Simulation summary

compound & symmetry & system & functional & result & experiment \\
\hline
L12 TaCo3 & - & substitutional sodium impurity at the cobalt site, substituted fraction x = 1/24 & DFT-PBEsol & lattice constant a 3.610 Å; mean distance from the doped site to its 12 nearest neighbours 2.628 Å; change in volume per atom 1.890 % & - \\
orthorhombic Ti3Pt2NiSi3 & Imm2, No. 44 & - & DFT-r2SCAN & lattice constant a 4.070 Å; lattice constant b 12.21 Å; lattice constant c 5.789 Å & - \\
monoclinic Cd2SeTe & Cm, No. 8 & P-for-Se substitution (P(Se)) (site 4 of 4), 1 of 8 replaced & DFT-r2SCAN & lattice constant a 30.43 Å; lattice constant b 4.440 Å; lattice constant c 7.754 Å; mean distance from the doped site to its 4 nearest neighbours 2.517 Å; change in volume per atom -0.932 % & - \\
UMoN4 & P4/mmm & - & DFT-r2SCAN & lattice constant a 3.599 Å; lattice constant c 5.057 Å; density 9.886 g/cm³; mean distance to the nearest neighbour 2.177 Å; mean distance from Mo to its 8 nearest neighbours 2.166 Å & - \\
tetragonal Hf4NiAl & I422, No. 97 & Ga-for-Al substitution (Ga(Al)), 1 of 4 replaced & DFT-r2SCAN & lattice constant a 6.674 Å; lattice constant c 5.054 Å; mean distance from the doped site to its 2 nearest neighbours 2.542 Å; change in volume per atom -0.261 % & - \\
tetragonal Ba4LaO5 & I4, No. 79 & - & DFT-r2SCAN & lattice constant a 8.621 Å; lattice constant c 5.459 Å; density 6.288 g/cm³; mean distance to the nearest neighbour 2.576 Å; shortest distance between two atoms 2.473 Å & - \\
hexagonal Mg3In & P63/mmc, No. 194 & Sn-for-In substitution (Sn(In)), 1 of 12 replaced & DFT-r2SCAN & lattice constant a 6.283 Å; lattice constant c 5.198 Å; mean distance from the doped site to its 12 nearest neighbours 3.163 Å; change in volume per atom 0.106 % & - \\
trigonal Ag5Pb2O6 & P-31m, No. 162 & Cd-for-Ag substitution (Cd(Ag)) (3-fold site), 1 of 10 replaced & DFT-r2SCAN & lattice constant a 5.958 Å; lattice constant c 6.491 Å; mean distance from the doped site to its 3 nearest neighbours 2.215 Å; change in volume per atom 0.719 % & - \\
InGaSb2 & R3m & Ge substituting for In (site 2 of 2), 1 in 8 & DFT-r2SCAN & lattice constant a 4.478 Å; lattice constant c 44.06 Å; mean distance from the doped site to its 4 nearest neighbours 2.720 Å; change in volume per atom -0.476 % & - \\
V5S4 & I4/m & Ru substituting for V (7-fold site), 6.67% Ru & DFT-r2SCAN & lattice constant a 8.916 Å; lattice constant c 3.195 Å; mean distance from the doped site to its 7 nearest neighbours 2.487 Å; change in volume per atom 0.547 % & - \\
tetragonal SrRu2GeAs & I4mm, No. 107 & Au-for-Ru substitution (Au(Ru)), 1 of 10 replaced & DFT-r2SCAN & lattice constant a 4.233 Å; lattice constant c 10.84 Å; mean distance from the doped site to its 4 nearest neighbours 2.590 Å; change in volume per atom 1.121 % & - \\
1T-HfSe2 & P-3m1 & La substituting for Hf, 1 in 9 & r2SCAN+D3(BJ) & lattice constant a 3.834 Å; lattice constant c 6.091 Å; mean distance from the doped site to its 6 nearest neighbours 2.919 Å; change in volume per atom 2.457 % & - \\
triclinic Ti3SeO8 & P1, No. 1 & S-for-O substitution (S(O)) (site 3 of 8), 1 of 24 replaced & DFT-HSE06 & lattice constant a 5.248 Å; lattice constant b 5.392 Å; lattice constant c 6.262 Å; mean distance from the doped site to its 2 nearest neighbours 2.341 Å; change in volume per atom 3.477 % & - \\
rhombohedral CdHg3Zn3Te7 & R3m, No. 160 & - & DFT-HSE06 & lattice constant a 4.513 Å; lattice constant c 77.60 Å & - \\
FeNi5 & Cmmm & - & DFT-PBEsol & lattice constant a 3.481 Å; lattice constant b 10.39 Å; lattice constant c 3.492 Å; density 9.188 g/cm³; mean distance to the nearest neighbour 2.443 Å; shortest distance between two atoms 2.440 Å & - \\
Yb2MnS4 & Fd-3m & - & DFT-PBEsol & lattice constant a 10.72 Å & a = 10.949 Å (spinel) \\